DFT results

Compound, Symmetry, System, Theory, Remark, Result
Au₂Se₃O₁₀ (001) surface, No. 36, -, r2SCAN+rVV10, may be polar, surface energy 0.4 J/m²
V₅Si₃ (pentavanadium trisilicide), No. 140, (112) facet, r²SCAN, -, surface energy 2.6 J/m²
ZnPtPr₂, No. 11, -, r²SCAN, -, density 8.86 g/cm³; energy above competing phases 1 meV/atom; states at Fermi level 0.74 per eV per atom
Mg2CdS3, Fdd2, -, DD-RSH-CAM with spin-orbit coupling, -, computed band gap 4.4 eV